Calculated properties

With HSE06 (partly with r2SCAN force constants) + T-matrix, we obtain for F at an interstitial site (F<sub>i</sub>) in C in Fd-3m (q = +1) (remark: not checked against measurements; from a small supercell, whose images affect the defect strongly; rough, as an atom is too loosely held to be harmonic) a lowest phonon scattering resonance frequency (sharp or broad) from phase-shift analysis of 2.3 THz.
Calculations on an unsupported (110) slab of rutile SnO<sub>2</sub> (space group P42/mnm) containing 4 cation layers (2×1 cell, 1 × (O → 2 F) on each face, 43 Å² cell) with r2SCAN+rVV10 (remark: not checked against measurements; the k-mesh can miss a band edge) yield an average bulk-based EA of the two surfaces of 7.34 eV.
With optB88-vdW//rev-vdW-DF2, we obtain for the decomposition of surface-bound Si<sub>3</sub>H<sub>8</sub> to surface-bound SiH<sub>3</sub>SiH<sub>2</sub>SiH<sub>2</sub> and H on Si-terminated PtSi(011) (b < a < c) bearing an Si precoverage of 15.8 per nm² (lateral cell area: 1.58 nm²) (remark: the same calculation in rev-vdW-DF2 missed its lab check on clean surfaces' barriers; the surface itself rearranges; the layer rearranges into a lower form than its reference; an adsorbed state may be short-lived; the search may have missed a lower arrangement of the layer) an activation energy of the reverse reaction from the separately adsorbed products of 2.37 eV.
With DFT-r2SCAN, we obtain for a Mn–vacancy defect pair (Mn<sub>Ga</sub>–V<sub>N</sub>) in wurtzite GaN (total spin moment of 3 μB in the +2 charge state and 4 μB in the +1 charge state) (remark: such values missed their lab check) a spectral width of the emission at T = 0 K (e⁻ capture, initial q = +2) of 0.38 eV.